| Compound | Space group | Case | Theory | Maximum local spin moment [μ_B] |
|---|---|---|---|---|
| MnNi3F8 | P2/m | under biaxial strain of -2.4% in the (001) plane | LDA+U | 4.617 |